| Formula | Symmetry | Functional | Result |
|---|---|---|---|
| orthorhombic RuCoB | Fmmm, #69 | GGA-PBE | average volume per atom 10.1 A^3/atom |
| monoclinic HfMoS₃ | P2₁/m, #11 | r²SCAN | calculated VBM–CBM gap 0.00 eV |